terbium formate (R3m) by HSE06 (remark: 4f levels left out) -> calculated lowest direct bandgap 5.89 eV